First-principles data

HfZrTi2O8 (space group #47)
functional: DFT (PBE)
mean distance from Zr to its 6 nearest neighbours: 2.078 Å

GaAlPSb (space group #17)
functional: DFT (PBEsol)
volume: 24 Å³ per atom

NbSi2C3 (space group #156), neutral vacant Si site (site 2 of 2), 24-atom cell, from the pure elements
functional: DFT (PBEsol)
formation energy: 5.3 eV

CaGe2 (space group #186), (11-20) surface plane, 8.0 Å film
functional: PBE+D3(BJ)
electron affinity: 3.8 eV

LiBr, (001) slab, about 14 Å thick, with Ag for the outermost Li
functional: DFT (PBEsol)
electron affinity: 3.9 eV

Ba2ZnSb2 (space group C2/c), Cd substituting for Zn, 1 in 6
functional: DFT (PBEsol)
substitution energy: 0.1 eV

Mg4ZnO5 (space group #12)
functional: HSE06@PBE
calculated widest gap near the Fermi level: 5.480 eV
calculated gap between filled and empty levels: 5.480 eV

Cs2SnCl6 (space group #225), (111) surface plane, 11.5 Å film
functional: DFT-LDA
electron affinity: 4.4 eV